An aluminum substitutional on germanium adjacent to a nitrogen substitutional on oxygen (Al_{Ge}–N_{O}) in hexagonal germanium(IV) oxide (charge 0, spin 1, about C1 symmetry, nucleus: O with 2 Ge at 1.73 to 1.74 Å, 2.68 Å from the atom with the most spin) was studied in HSE06, where its PAW-sphere p spin population of the atom equals 0.023 electrons.
Within HSE06, a manganese substitutional on aluminum (Mn_{Al}) in corundum (aluminum(III) oxide) (charge 0, spin 2, about C1 symmetry, nucleus: O with 3 Al at 1.83 to 1.94 Å and 1 Mn at 1.96 Å, 1.96 Å from the atom with the most spin) is found to have a PAW-sphere p spin population of the atom of 0.037 electrons.
Within HSE06, a germanium substitutional on aluminum adjacent to an oxygen substitutional on nitrogen (Ge_{Al}–O_{N}) in wurtzite aluminium nitride (P63mc) (charge -1, spin 1/2, about C1 symmetry, nucleus: N with 4 Al at 1.88 to 1.90 Å, 3.47 Å from the atom with the most spin) (remark: this charge is never the stable one) is found to have a PAW-sphere p spin population of the atom of 0.017 electrons.
A tin substitutional on hafnium adjacent to a tin substitutional on hafnium (Sn_{Hf}–Sn_{Hf}) in monoclinic hafnium(IV) oxide (charge -1, spin 1/2, about C1 symmetry, nucleus: O with 3 Hf at 2.14 to 2.19 Å and 1 Sn at 2.30 Å, 2.3 Å from the atom with the most spin) was studied in HSE06 (remark: this charge is never the stable one), where its PAW-sphere p spin population of the atom equals 0.066 electrons.